Calculated properties

According to r²SCAN+rVV10, LaZn$_2$Sb$_2$ in P-3m1 has a shortest Zn–Sb distance of 2.70 Å and a shortest La–Sb distance of 3.30 Å.